First-principles data

| Crystal | System | Method | Remark | Result |
|---|---|---|---|---|
| initially clean Si(100)-p(2×2) (asymmetric dimers) with 8.5 F/nm² added | recoil ejection of SiF2 from the surface, one run with SiF$_{2}$ recoiling as a unit at an initial 5.12 eV along the outward normal, bound to the surface by 2 Si–Si bonds, its Si starting 1.49 Å below the uppermost atom, 1.18 nm² supercell at 0 K | r2SCAN molecular dynamics | may be off, as the trajectory didn't conserve energy well | highest force resisting detachment of SiF$_{2}$ from the surface 3.36 eV/Å; outward normal displacement Δz of SiF$_{2}$ at the force maximum 1.16 Å; polar ejection angle θ of SiF$_{2}$ at the moment of escape 12 degrees; in-plane translational energy of SiF$_{2}$ on leaving the surface 0.01 eV; kinetic energy of the SiF$_{2}$ group about its centre of mass as it comes free 0.05 eV; slab kinetic energy at the moment of SiF$_{2}$ escape 1.30 eV |
| α-quartz SiO2(0001) with 9.7 F per nm² | recoil ejection of SiF2 from the surface, SiF$_{2}$ with 2 Si-O bonds to the surface given 17.83 eV of translational energy straight out along the normal, its Si starting 1.29 Å under the highest atom, single run in a 1.44 nm² cell at 0 K | r2SCAN molecular dynamics | may be off, as the trajectory didn't conserve energy well | highest force resisting detachment of SiF$_{2}$ from the surface 9.44 eV/Å; outward normal displacement Δz of SiF$_{2}$ at the force maximum 1.14 Å; polar ejection angle θ of SiF$_{2}$O at the moment of escape 45 degrees; in-plane translational energy of SiF$_{2}$O on leaving the surface 0.33 eV; kinetic energy of the SiF$_{2}$O group about its centre of mass as it comes free 0.96 eV; slab kinetic energy at the moment of SiF$_{2}$O escape 5.27 eV |